Calculated properties

- SiH3-SiH3 + F⁻ in water, Si-Si bond cleavage (cluster model of silicon), 2 added explicit waters, c(etchant) = 1 mol/L, along the associative path: ωB97M-V/C-PCM//B3LYP-D4 (remark: this method missed its lab check; no saddle was found, so a constrained structure stands in for it; in ωB97M-V/SMD it lies below a neighboring minimum, so is no barrier from that side) free energy of the second transition state (Si–Si bond breaking) with respect to the isolated reactants at 25 °C 61.7 kJ/mol
- aqueous cleavage of the Si-N bond of Si(OSiH3)3-NHSiH3 (a cluster model of silicon oxynitride) by HO2⁻ (keeping its O-O bond), 3 added explicit waters, c(etchant) = 1 mol/L, along the associative path: PBE0-D3(BJ)/SMD//B3LYP-D4 (remark: this method missed its lab check; in ωB97M-V/SMD it lies below a neighboring minimum, so is no barrier from that side) Gibbs free energy of the second transition state (H transfer) relative to the separated reactants at 25 °C 26.4 kJ/mol, ΔG‡ for Si-N bond cleavage via TS3 measured from the separated reactants at 25 °C 37.9 kJ/mol
- aqueous cleavage of the Zn-O bond of Zn(OH)(H2O)2-OSn(OH)3 (a cluster model of an oxide of In, Ga, Zn or Sn, such as IGZO or ITO) by H2O2 (keeping its O-O bond), with 3 extra explicit water molecules and 1 M etchant, route where the new group first attaches to the metal: ωB97M-V/C-PCM//B3LYP-D4 (remark: this method missed its lab check; in ωB97M-V/SMD it lies below a neighboring minimum, so is no barrier from that side; includes the metal's uptake of water; the metal may hold too few waters; forms with a further bridge, which can be much lower, were left out) Gibbs free energy of the second transition state (H transfer) relative to the separated reactants at 25 °C -108.4 kJ/mol
- the aqueous oxidation of the Si-Si bond of SiH2(OH)-SiH3 (a cluster model of silicon) by H2O2 with HCl, 3 further explicit waters, etchant at 1 mol/L, its parts already together, multistep oxidation: DLPNO-CCSD(T)/CBS//B3LYP-D4 plus ωB97M-V/SMD solvation (remark: this method missed its lab check; in ωB97M-V/SMD it lies below a neighboring minimum, so is no barrier from that side) Gibbs free energy of the second transition state (H transfer) relative to the separated reactants at 25 °C 44.1 kJ/mol